Simulation summary

* reaction (CH3)2NNH2* → N(CH3)2* + NH2* on Ru(0001) precovered with 1.3 cod per nm², 1.59 nm² cell, cod: 1,5-cyclooctadiene: rev-vdW-DF2 (remark: this method missed its lab check on clean surfaces' barriers; any barrier to entering the layer is left out) apparent activation energy relative to the gas-phase reactant -1.13 eV
* surface reaction (CH3)2NNH2_ads → CH3N(CH2)NH2_ads + H_ads on Ir(111) with 2.9 × 10¹⁴ cm⁻² of preadsorbed PF3, lateral cell area: 1.03 nm²: optB88-vdW//rev-vdW-DF2 (remark: the same calculation in rev-vdW-DF2 missed its lab check on clean surfaces' barriers; any barrier to entering the layer is left out) apparent activation energy relative to the gas-phase reactant -1.00 eV
* reaction Rh(C2H4)2(acac)* → Rh(C2H4)2* + acac* on Rh(111) precovered with 7.6 CO per nm², 1.57 nm² cell, acac: acetylacetonate: RPBE//rev-vdW-DF2 (remark: the barrier may be far too high, as the path may not begin at the reactant's lowest pose; DFT didn't follow the whole path) apparent activation energy relative to the gas-phase reactant 3.55 eV, transition-state destabilisation relative to the clean surface, both energies referenced to the gas (positive = less stable) 2.70 eV
* the reaction MoO2Cl2* → MoO2Cl* + Cl* on Mo(321) precovered with 7.2 CO per nm², 1.11 nm² cell: r2SCAN+rVV10//rev-vdW-DF2 (remark: the same calculation in rev-vdW-DF2 missed its lab check on clean surfaces' barriers; the barrier may be too high, as the path starts above the reactants' lowest state; the surface itself rearranges; the layer rearranges into a higher form than its reference, and a lower one may exist) apparent activation energy relative to the gas-phase reactant -4.15 eV